Simulation summary

Compound; System; Theory; Remark; E_B(O 1s) (adsorbate-free surface E_vac = 0, calibrated to one experimental line) [eV]; O 1s relative binding energy (substrate line set to zero) [eV]
a-Al2O3 with OH coverage of 7.2 nm⁻²; "surface O atom (bonded to H and Al, and to Ti of the adsorbate; 0.3 Å below the adsorbate-free surface's top heavy atom) beside intact adsorbed TiCl4, at a coverage of 0.90/nm²"; PBEsol ΔSCF on r²SCAN+rVV10 geometries; "its lab check passed, but had no case like this; one small patch, and a learned potential made the glass; the surface is metastable, as it has a lower form"; 537.24; 1.20
amorphous SiO2 with 4.1 OH per nm²; "O atom (in CH3O3S; bonded to S, and to Si of the surface) of the adsorbed product of the step OH* + MeSO3H → O3SMe* + H2O, coverage 0.69 per nm²"; HSE06 ΔSCF on r²SCAN+rVV10 geometries; "its lab check passed, but had no case like this; one small patch, and a learned potential made the glass; the surface is metastable, as it has a lower form; the product may have lower forms"; 539.47; 1.30